Calculated properties

Experimentally, unstrained BAs (F-43m) has a density of 5.22 g/cm³. We ran GGA-PBE on wurtzite boron arsenide (space group P6₃mc, No. 186) ((0001) biaxial strain, ε = +2%) and found that its a is 3.457 angstrom, its c lattice constant is 5.595 angstrom, its volumetric mass density is 4.917 g/cm³, its average distance from each atom to its closest neighbor is 2.104 angstrom, its shortest B nearest-neighbour distance is 2.104 angstrom and its longest B–X distance (X = first-shell neighbor) is 2.113 angstrom. When TaSbO₅ (space group Pm, No. 6) is calculated with AM05 (remark: doubtful: it includes the strain energy of another functional's geometry), the formation energy from the elements is -1.96 eV atom⁻¹. We ran PET-OMat-S (machine-learned potential) on ceria (cerium dioxide) (space group Fm3̄m, No. 225) (under +3% shear between [110] and [001]) and found that its strain energy is 1.918 meV/atom and its shearing stress (τ) is 1.485 GPa. We ran PBE+U on PdCo2P2O8 (space group P21/c) and found that its a is 6.082 angstrom, its lattice constant b is 4.909 angstrom, its c lattice constant is 10.46 angstrom and its conventional unit cell angle β is 92.20 degrees.